{"compound": "Sr3FeO4F", "space_group": "I4/mcm, tetragonal", "method": "r²SCAN+U", "remark": "has imaginary modes", "phonon ω_min (imaginary modes negative) [cm-1]": -61, "phonon cutoff frequency [cm-1]": 701, "highest LO phonon frequency at Γ [cm-1]": 696}
{"compound": "Cs3MnBr5", "space_group": "I4/mcm, tetragonal", "method": "r²SCAN+U+rVV10 and HSE06", "highest LO frequency of the IR-active modes [cm-1]": 251}
{"compound": "Pb(OH)I", "space_group": "Pnma", "method": "r2SCAN", "formation enthalpy [eV atom⁻¹]": -1.05}
{"compound": "r-BN", "space_group": "R3m, rhombohedral", "method": "r²SCAN+rVV10 and r²SCAN", "effective longitudinal optical phonon frequency [meV]": 178}
{"compound": "UMoO5", "space_group": "Pcca, orthorhombic", "system": "T = 600 K", "method": "r²SCAN+U", "median mean free path (MFP) of heat-conducting phonons [nm]": 9.9, "median group velocity of heat-carrying phonons [km s⁻¹]": 2.7, "thermal-conductivity-weighted median phonon lifetime [ps]": 2.9}
{"compound": "AuGeS", "space_group": "Pmn21", "system": "at 300 K", "method": "r2SCAN", "cubic anharmonic force as a percentage of the harmonic force at classical thermal displacements": 21, "Γ_4ph as a percentage of Γ_total for heat-carrying phonons": 9, "percentage contribution of tunneling to thermal conductivity": 2}
{"compound": "ordered Ge0.1875Si0.8125", "space_group": "P1, triclinic", "method": "HSE06 + spin-orbit coupling", "carrier concentration n = p in the undoped material at 600 K [per cm³]": 2.2e+15, "carrier concentration n = p in the undoped material at 900 K [per cm³]": 1.4e+17}
{"compound": "Cs4PaO2(CO3)3", "space_group": "C2/c, monoclinic", "method": "r2SCAN", "vibrational Helmholtz energy A_vib at 50 K [meV atom⁻¹]": 77, "vibrational Helmholtz energy A_vib at 100 K [meV atom⁻¹]": 72, "vibrational Helmholtz energy A_vib at 200 K [meV atom⁻¹]": 54, "vibrational Helmholtz energy A_vib at 298 K [meV atom⁻¹]": 27, "vibrational Helmholtz energy A_vib at 600 K [meV atom⁻¹]": -87, "vibrational Helmholtz energy A_vib at 1000 K [meV atom⁻¹]": -291}
{"compound": "AgNiScF6", "space_group": "P-31c, trigonal", "method": "r²SCAN+U and HSE06", "wavenumber of the most intense infrared band [cm-1]": 369, "infrared intensity I_IR of the strongest IR-active phonon [km/mol]": 633, "sum of IR intensities [km/mol]": 2502, "highest LO frequency of the IR-active modes [cm-1]": 567}
{"compound": "rock-salt RbH", "space_group": "Fm-3m", "system": "electrons", "method": "HSE06 + spin-orbit coupling", "S at carrier concentration 1e+18 cm⁻³ and T = 300 K [μV K⁻¹]": -520, "S at carrier concentration 1e+19 cm⁻³ and T = 300 K [μV K⁻¹]": -324, "S at carrier concentration 1e+20 cm⁻³ and T = 300 K [μV K⁻¹]": -144, "S at carrier concentration 1e+21 cm⁻³ and T = 300 K [μV K⁻¹]": -38}
{"compound": "C6H2NF5", "space_group": "Cc, monoclinic", "method": "r²SCAN+rVV10", "remark": "without LO-TO splitting", "highest Γ-point phonon frequency [cm-1]": 3672}
{"compound": "stibioclaudetite (SbAsO3)", "method": "r²SCAN+rVV10", "root-mean-square displacement of Sb along one axis at 0 K [angstrom]": 0.039, "root-mean-square displacement of As along one axis at 0 K [angstrom]": 0.041, "root-mean-square displacement of O along one axis at 0 K [angstrom]": 0.064}
{"compound": "ordered Mg0.5Hg0.5SnAs2", "space_group": "I-4, tetragonal", "system": "T = 600 K", "method": "r²SCAN+rVV10", "lattice thermal conductivity along the a axis within a single 100 nm grain [W/(m·K)]": 0.77, "b-axis κ_ph within one 100 nm crystallite [W/(m·K)]": 0.77, "lattice thermal conductivity κ_L of an individual 100 nm crystallite along the c axis [W/(m·K)]": 0.60}
{"compound": "wulfenite (PbMoO4)", "observed": "Debye temperature = 190 K (from elastic constants)", "method": "r2SCAN", "phonon cutoff frequency [cm-1]": 895, "highest LO phonon frequency at Γ [cm-1]": 893, "first moment of the normalized phonon density of states [cm-1]": 328, "equivalent Debye temperature for the first phonon frequency moment [K]": 629, "maximum phonon gap width Δω_max [cm-1]": 356, "E_ZPE [meV atom⁻¹]": 61.0}
{"compound": "KLiPO3F·H2O", "space_group": "P21/c", "system": "electrons", "method": "r²SCAN + spin-orbit coupling", "S at carrier concentration 1e+18 cm⁻³ and T = 900 K [μV K⁻¹]": -558, "S at carrier concentration 1e+19 cm⁻³ and T = 900 K [μV K⁻¹]": -361, "S at carrier concentration 1e+20 cm⁻³ and T = 900 K [μV K⁻¹]": -174}
{"compound": "CaInMoF6", "space_group": "P-31c, trigonal", "method": "r²SCAN+U", "theoretical minimum vertical gap between the valence and conduction bands [eV]": 3.89}
{"compound": "Ag2SnTeS2", "space_group": "Cmc21, orthorhombic", "system": "n-type conduction", "method": "r²SCAN + spin-orbit coupling", "remark": "The undoped crystal's own electrons and holes change the coefficient by 10 μV/K or more up to 10¹⁸ per cm³ at 900 K, and the second set's often at heavier doping and lower temperature too. Those values hang on the gap, and on giving electrons and holes the same relaxation time. r2SCAN usually makes a gap too narrow. HSE06 gives these bands a gap of 1.06 eV", "S at carrier concentration 1e+18 cm⁻³ and T = 300 K [μV K⁻¹]": -215, "S at carrier concentration 1e+19 cm⁻³ and T = 300 K [μV K⁻¹]": -76, "S at carrier concentration 1e+20 cm⁻³ and T = 300 K [μV K⁻¹]": -25}
{"compound": "Ag2MgP2S6", "space_group": "C2/c, monoclinic", "method": "r²SCAN and r²SCAN+rVV10", "high-frequency dielectric constant": 5.81, "ionic dielectric constant ε_ion": 4.59, "refractive index n": 2.41, "birefringence": 0.407, "sub-bandgap reflectance": 0.171, "electronic polarisability [Å³ per formula unit]": 33.6}
{"compound": "Ag3NbTe4", "space_group": "P-43m", "method": "r²SCAN+rVV10", "formation enthalpy [eV atom⁻¹]": -0.25}
{"compound": "Ru7B3", "space_group": "P63mc, hexagonal", "method": "r2SCAN", "% change in a per 1% change in cell volume": 0.33, "linear strain along c (%) per 1% increase in volume": 0.33}
{"compound": "RbEuI3", "space_group": "Cmcm, orthorhombic", "method": "r²SCAN+rVV10", "phonon cutoff frequency [cm-1]": 141, "highest LO phonon frequency at Γ [cm-1]": 141, "first moment of the normalized phonon density of states [cm-1]": 67, "equivalent Debye temperature for the first phonon frequency moment [K]": 129, "maximum phonon gap width Δω_max [cm-1]": 0, "E_ZPE [meV atom⁻¹]": 12.5}
{"compound": "ordered BaTe0.25Se0.75", "space_group": "Pmmm, orthorhombic", "system": "valence-band holes", "method": "r²SCAN + spin-orbit coupling", "S at carrier concentration 1e+18 cm⁻³ and T = 900 K [μV K⁻¹]": 702, "S at carrier concentration 1e+19 cm⁻³ and T = 900 K [μV K⁻¹]": 504, "S at carrier concentration 1e+20 cm⁻³ and T = 900 K [μV K⁻¹]": 310, "S at carrier concentration 1e+21 cm⁻³ and T = 900 K [μV K⁻¹]": 138}
{"compound": "Cu2HgGeTe3S", "space_group": "Cm, monoclinic", "method": "r²SCAN + spin-orbit coupling", "remark": "The undoped crystal's own electrons and holes change the coefficient by 10 μV/K or more up to 10²⁰ per cm³ at 300 K, up to 10²⁰ at 600 K and up to 10²⁰ at 900 K, and the second set's often at heavier doping and lower temperature too. Those values, of which some even have their sign reversed, hang on the overlap, and on giving electrons and holes the same relaxation time. r2SCAN can close a real gap. HSE06 gives these bands a gap of 0.27 eV", "electrical conductivity divided by relaxation time (undoped, third-best conducting axis, 300 K) [×10¹⁸ per Ω m s]": 3.0, "electrical conductivity divided by relaxation time (undoped, third-best conducting axis, 600 K) [×10¹⁸ per Ω m s]": 4.4, "electrical conductivity divided by relaxation time (undoped, third-best conducting axis, 900 K) [×10¹⁸ per Ω m s]": 6.7}
{"compound": "AgMoTeO6", "space_group": "P-31c, trigonal", "method": "r²SCAN and HSE06", "wavenumber of the most intense infrared band [cm-1]": 412, "infrared intensity I_IR of the strongest IR-active phonon [km/mol]": 2810, "sum of IR intensities [km/mol]": 6760, "highest LO frequency of the IR-active modes [cm-1]": 680}